Computed values

Task: estimate the r2SCAN+U result for Sr6YMn(BO3)6 (P-1, No. 2) (600 K).
Answer: phonon thermal conductivity along the a axis 1.2 W/m·K, lattice thermal conductivity κl in the b direction 1.2 W/m·K and LTC along the c-axis 1.1 W/m·K

Task: estimate the r2SCAN result for La8O8Te3Se (P4/mmm).
Answer: maximum phonon frequency 529 cm⁻¹, phonon band centre 217 cm⁻¹, ΘD from the first moment of the phonon DOS 417 K, largest gap in the vibrational density of states (VDOS) 47 cm⁻¹, E_ZPE 40.4 meV atom⁻¹ and heat capacity per unit mass at constant volume and 298 K 0.261 J/g·K

Q: What does r2SCAN give for CuCoAlSe4 (P4122)?
A: The mean on-site interatomic force constant (IFC) for Cu is 88 N/m, the mean on-site interatomic force constant (IFC) for Co is 162 N/m, the mean on-site interatomic force constant (IFC) for Al is 110 N/m and the mean on-site interatomic force constant (IFC) for Se is 139 N/m.

Q: What does r2SCAN + spin-orbit coupling give for hole transport in Sr2CaSnSe4 (P2/m, No. 10)?
A: The largest ratio of power factor to scattering time at 300 K with a thermopower of at least 100 μV/K in magnitude is 7.2 ×10¹⁰ W/(m K² s).

Task: estimate the r2SCAN result for In2AlP3 (I-4m2).
Answer: largest squared electromechanical coupling factor for thickness-shear vibration 0.0 %, maximum e31,f of a clamped film 0.03 C/m² and highest piezoelectric harvester figure of merit 0 GPa

Q: What does r2SCAN+U give for BaSrFe4O8 (P-31m, No. 162) (300 K)?
A: The median MFP of heat-carrying phonons is 2.7 nm, the median speed of heat-carrying phonons is 2.1 km/s and the median phonon lifetime (heat-carrying modes) is 1.4 ps.

Task: estimate the r2SCAN + spin-orbit coupling result for n-type conduction in osmium digermanide (C2/m, No. 12) (remark: The undoped crystal's own electrons and holes change the coefficient by 10 μV/K or more up to 10²⁰ per cm³ at 300 K, up to 10²⁰ at 600 K and up to 10²¹ at 900 K, and the second set's often at heavier doping and lower temperature too. Those values, of which some even have their sign reversed, hang on the overlap, and on giving electrons and holes the same relaxation time. HSE06 gives these bands a gap of 0.22 eV).
Answer: thermoelectric power (TEP) at 300 K with doping of 1e+18 per cubic centimetre 38 uV/K, thermoelectric power (TEP) at 300 K with doping of 1e+19 per cubic centimetre 34 uV/K, thermoelectric power (TEP) at 300 K with doping of 1e+20 per cubic centimetre -10 uV/K and thermoelectric power (TEP) at 300 K with doping of 1e+21 per cubic centimetre -49 uV/K

Q: What does r2SCAN+U give for hexagonal tungsten bronze ferric fluoride (600 K)?
A: The frequency at which the normalised accumulated lattice thermal conductivity reaches 50% is 88 cm⁻¹ and the frequency at which the normalised accumulated lattice thermal conductivity reaches 90% is 366 cm⁻¹.